DFT results

interstitial H in amorphous In-Ga-Zn-O with an In:Ga:Zn atomic ratio of 3:1:1, sample-averaged, Fermi level at the conduction band minimum (n-type limit), ½H₂ reference by HSE06 (relaxed in HSE06) (remark: a learned potential made the glass; the activation energy is too high, to judge by measurements) -> sum of the lowest formation energy and the long-range migration barrier, charge +1 0.07 eV
interstitial H in amorphous In-Ga-Zn oxide (In:Ga:Zn = 4:1:1), 174-atom sample no. 5, Fermi level at the conduction band minimum, against ½H2 by DD-PBE0 (remark: a learned potential made the glass; the activation energy is too high, to judge by measurements) -> sum of the lowest formation energy and the long-range migration barrier, charge +1 0.30 eV
an O vacancy in amorphous Ga2O3, 180-atom sample no. 8, Fermi level at the conduction band minimum, against ½O2 by DD-PBE0 (remark: a learned potential made the glass; not checked against measurements) -> sum of the lowest formation energy and the long-range migration barrier, charge +2 6.83 eV
H_i in a-Ga-Zn-O (Ga:Zn = 1:1), simulation cell of 162 atoms, sample ID 5, Fermi level at the conduction band bottom, energies vs. ½H₂ by HISS (remark: a learned potential made the glass; the activation energy is too high, to judge by measurements) -> sum of the lowest formation energy and the long-range migration barrier, charge +1 1.26 eV
low-density amorphous InGaZnO₄ (mass density 5.53 g/cm³) containing an H_i defect, simulation cell of 168 atoms, sample ID 1, Fermi level at the conduction band bottom, energies vs. ½H₂ by DD-PBE0 (remark: a learned potential made the glass; the activation energy is too high, to judge by measurements) -> sum of the lowest formation energy and the long-range migration barrier, charge +1 0.84 eV
interstitial H in amorphous In-Ga-Zn oxide (In:Ga:Zn = 1:4:1), mean over samples, Fermi level at the conduction band minimum, against ½H2 by HSE06 hybrid DFT (remark: a learned potential made the glass; the activation energy is too high, to judge by measurements) -> sum of the lowest formation energy and the long-range migration barrier, charge +1 0.77 eV
H_i in a-Ga-Zn-O (Ga:Zn = 1:5), simulation cell of 150 atoms, sample ID 7, Fermi level at the conduction band bottom, energies vs. ½H₂ by HSE06 hybrid DFT (remark: a learned potential made the glass; the activation energy is too high, to judge by measurements) -> sum of the lowest formation energy and the long-range migration barrier, charge +1 0.42 eV
interstitial H in amorphous In-Ga-Zn-O with an In:Ga:Zn atomic ratio of 1:1:4, simulation cell of 156 atoms, sample ID 2, Fermi level at the conduction band bottom, energies vs. ½H₂ by HSE06 hybrid DFT (remark: a learned potential made the glass; the activation energy is too high, to judge by measurements) -> sum of the lowest formation energy and the long-range migration barrier, charge +1 0.14 eV